DFT results

## ordered Zr0.5Ti0.5O2 in I4_1/a, tetragonal
DFT (PBE) results
remark: doubtful: it includes the strain energy of another functional's geometry
mixing energy relative to ZrO2 and TiO2 in the P42/nmc structure: -61.71 meV/atom